Computed values

clean (110) facet of rutile-structured TiO2, top Ti atom (originally bonded to 5 O) carrying 4 SCH3 (the surface has 4 H on its O atoms), 1.15 nm² supercell; r2SCAN+rVV10 (remark: a state may be metastable; sensitive to the slab's thickness); atomic charge of Ti from Bader analysis: 1.96 e; total net charge on the ligands (Bader): -1.71 e; displacement of the Ti atom away from the surface: 2.65 Å; shortest surface bond of the Ti atom: 2.05 Å; remaining surface coordination of the Ti atom, ligands excluded: 3